First-principles data

## FeGa$_{3}$Sc in Pm-3m
r2SCAN results
mean atomic volume: 15.6 Å^3/atom